Simulation summary

compound & space group & system & lab value & functional & remark & result \\
\hline
Al4PAs3 & No. 121 & - & - & DFT-PBEsol & - & electron band mass 0.30 m_0 \\
ZnCaAsF & No. 129 & - & - & DFT-PBEsol & doubtful: two programs disagree under PBEsol & ⟨ε∞⟩ 8.316; c-axis κ_lat at 300 K 2.403 W/(m K); direction-averaged n(0) 2.884 \\
BaCuP & P63/mmc & - & - & DFT (LDA) & - & density of states within about 0.2 eV of the Fermi energy 0.226 states/eV per atom \\
LuLaO3 & No. 187 & - & LuLaO3 (perovskite, Pnma): static permittivity 22 (single crystal) & SOGGA & - & total (electronic + ionic) dielectric constant 13.9 \\
GaZn2Ti & No. 123 & - & - & DFT-HSE06 & - & Debye characteristic temperature from elastic data 441.7 K \\
BaO2 & No. 63 & - & - & DFT-PBEsol & - & lowest optical phonon frequency at Γ (imaginary shown as negative) 91.90 1/cm; isotropic average of the lattice thermal conductivity tensor at 300 K 4.592 W/(m K); directionally averaged lattice thermal conductivity at 300 K without isotope scattering 4.598 W/(m K) \\
Ti2HfGeC4 & No. 156 & - & - & DFT-HSE06 & - & electron band mass 0.52 m_0 \\
SnC & Imm2 & - & - & rMS-RPBEl & - & density of states within about 0.2 eV of the Fermi energy 0.218 states/eV per atom \\
AlZnPt2 & No. 123 & - & - & mBEEF & - & volume per atom 13.9 Å3/atom \\
Nb2WC3 & No. 38 & - & - & DFT (LDA) & doubtful: it includes the strain energy of another functional's geometry & heat of formation -0.19 eV per atom \\
TaVC & No. 160 & - & - & SCAN & - & density of states within about 0.2 eV of the Fermi energy 0.697 states/eV per atom; Fermi-surface average of vF 2.767 10⁵ m/s \\
B2 PdMn & - & -1.2% biaxial strain in the (001) plane & - & DFT-PBEsol & not the ground state; doubtful & Fermi-surface average of vF 4.906 10⁵ m/s; energy relative to the unstrained structure -1.764 meV atom⁻¹ \\
TiScP2 & No. 166 & at 15 GPa & - & DFT-HSE06 & - & computed bandgap energy 0.00 eV \\
V6Pd2CuAu & Amm2 & - & - & SevenNet-0 (machine-learned potential) & - & volume per atom 13.9 Å3/atom \\
Si2SeS2 & Cc & - & - & MACE-MPA-0 (machine-learned potential) & - & lowest optical phonon frequency at Γ (imaginary shown as negative) 39.55 1/cm \\
PbSn2SiO8 & No. 12 & - & - & PET-OMAD-S (machine-learned potential) & without LO-TO splitting & ω_max(Γ) 751 1/cm \\
TaTiO4 & No. 109 & - & - & optB86b-vdW & doubtful: it includes the strain energy of another functional's geometry & heat of formation -3.08 eV per atom \\
PdCu3 & No. 166 & - & - & DFT-r2SCAN & - & heat of formation -0.01 eV per atom \\
Li2PtSc & No. 123 & at 10 GPa & - & sX-LDA & - & computed bandgap energy 0.00 eV \\
Ti4SiCN2 & No. 25 & - & - & DFT-HSE06 & - & heat of formation -0.85 eV per atom \\
Hf2TaIn & P4/mmm & - & - & optB86b-vdW & - & density of states within about 0.2 eV of the Fermi energy 0.902 states/eV per atom; Fermi-surface average of vF 3.699 10⁵ m/s \\
Ta3HfCN3 & No. 221 & - & - & BEEF-vdW & - & heat of formation -0.97 eV per atom \\
HfPdAgAl & F-43m & - & - & PBEsol+SOC & - & density of states within about 0.2 eV of the Fermi energy 0.407 states/eV per atom; Fermi-surface average of vF 5.058 10⁵ m/s \\
WMoN & No. 59 & - & - & DFT-HSE06 & - & volume per atom 11.8 Å3/atom \\